Computed values

Within LC-ωPBE-D3(BJ)/SMD//B3LYP-D4, the cleavage of the Si–N bond by aqueous F⁻ in the Si(CH3)(OH)2-NHSiH3 cluster model of SiCN (explicit solvation by 3 further H2O, 1 mol dm⁻³ etchant, by an associative mechanism) (remark: this method missed its lab check; ωB97M-V's Si-N barriers are far below those from measured etch rates) is found to have an activation free energy at 25 °C (largest rise from the reactants or any earlier minimum) of 80.9 kJ mol⁻¹ and a common logarithm of the transition-state theory (TST) rate per bond per second in 1 molar etchant at 25 °C of -1.4. Within LC-ωPBE-D3(BJ)/SMD//B3LYP-D4, the aqueous cleavage of the Si-H bond of Si(SiH3)3-H (a cluster model of silicon) by HF with HCl (3 additional explicit water molecules, 1 M preassociated etchant, direct pathway without adduct formation) (remark: this method missed its lab check) is found to have an activation free energy at 25 °C (largest rise from the reactants or any earlier minimum) of 99.7 kJ mol⁻¹ and a log10 of the per-bond transition state theory rate in s⁻¹ at 25 °C with 1 M preformed etchant complex of -4.7. the aqueous oxidation of the Si-Sn bond of SiH3-SnH3 (a cluster model of SiGeSn) by H2O2 (3 further explicit waters, etchant at 1 mol/L, multistep oxidation) was studied in ωB97M-V/SMD//B3LYP-D4 (remark: this method missed its lab check), where its activation free energy at 25 °C (largest rise from the reactants or any earlier minimum) equals 120.3 kJ mol⁻¹, its common logarithm of the transition-state theory (TST) rate per bond per second in 1 molar etchant at 25 °C equals -8.3 and its dilute-limit log k at 25 °C (k = second-order Eyring rate constant per bond in M⁻¹ s⁻¹) equals -8.3. Within ωB97M-V/SMD//B3LYP-D4, the aqueous cleavage of the Si-O bond of SiH3-OH by HF2⁻ (3 further explicit waters, etchant at 1 mol/L, associative path) (remark: this method missed its lab check) is found to have an activation free energy at 25 °C (largest rise from the reactants or any earlier minimum) of 57.3 kJ mol⁻¹, a common logarithm of the transition-state theory (TST) rate per bond per second in 1 molar etchant at 25 °C of 2.8 and a dilute-limit log k at 25 °C (k = second-order Eyring rate constant per bond in M⁻¹ s⁻¹) of 2.8. Within LC-ωPBE-D3(BJ)/SMD//B3LYP-D4, the aqueous reaction in which water, with help from H3PO4, splits the Si-N bond of SiH2(NH2)-NHSiH3 (a molecular model of polysilazane or H-rich nitride) (3 additional explicit waters, etchant concentration 1 mol/L, associative mechanism, alternative to the lowest-energy path located) (remark: this method missed its lab check; rough, as a constrained structure stands in for a saddle; ωB97M-V's Si-N barriers are far below those from measured etch rates) is found to have an activation free energy at 25 °C (largest rise from the reactants or any earlier minimum) of 34.4 kJ mol⁻¹. Within r2SCAN-D4/SMD//B3LYP-D4, the oxidation of the Si–Ge bond in SiGe (modeled as a Si(GeH3)(OH)2-GeH3 cluster) by H2O2 together with F⁻ in aqueous solution (microsolvated by 3 additional waters, 1 M etchant with its components preassociated, oxidation via a stepwise route) (remark: this method missed its lab check; ωB97M-V's barriers for Ge and SiGe are far above those from measured etch rates) is found to have an activation free energy at 25 °C (largest rise from the reactants or any earlier minimum) of 32.3 kJ mol⁻¹ and a log10 of the per-bond transition state theory rate in s⁻¹ at 25 °C with 1 M preformed etchant complex of 7.1. Within ωB97M-V/SMD//B3LYP-D4, the Si–N bond-breaking reaction between OH⁻ and a cluster mimicking silicon nitride (Si(NH2)3-NHSi(OH)3) under aqueous conditions (explicit solvation by 3 further H2O, 1 mol dm⁻³ etchant, by an associative mechanism) (remark: this method missed its lab check; ωB97M-V's Si-N barriers are far below those from measured etch rates) is found to have an activation free energy at 25 °C (largest rise from the reactants or any earlier minimum) of 53.6 kJ mol⁻¹, a common logarithm of the transition-state theory (TST) rate per bond per second in 1 molar etchant at 25 °C of 3.4 and a dilute-limit log k at 25 °C (k = second-order Eyring rate constant per bond in M⁻¹ s⁻¹) of 4.3. the aqueous cleavage of the Si-O bond of Si(CH3)2(OSi(CH3)3)-OSi(CH3)3 by OH⁻ (3 further explicit waters, etchant at 1 mol/L, associative path) was studied in LC-ωPBE-D3(BJ)/SMD//B3LYP-D4 (remark: this method missed its lab check), where its activation free energy at 25 °C (largest rise from the reactants or any earlier minimum) equals 102.5 kJ mol⁻¹ and its common logarithm of the transition-state theory (TST) rate per bond per second in 1 molar etchant at 25 °C equals -5.2.